Computed values

formula; method; remark; result
Ge₁₀Te₇₀S₂₀ glass (at.%); r2SCAN with HSE06's shift; a learned potential made the glass; refractive index at 1550 nm 4.273
amorphous B38Y34Si28 oxynitride with 20% N; r²SCAN; a learned potential made the glass; static relative permittivity εr 10.3
(La₂O₃)₀.₄₄₆(Nb₂O₅)₀.₃₃₉(ZrO₂)₀.₂₁₄ glass; r2SCAN with HSE06's shift; a learned potential made the glass; "theoretical Eg (Tauc) 4.80 eV; refractive index at 633 nm 2.107"
Ge₁₆Te₃₄Se₅₀ glass; r2SCAN with HSE06's shift; a learned potential made the glass; refractive index at 1550 nm 3.224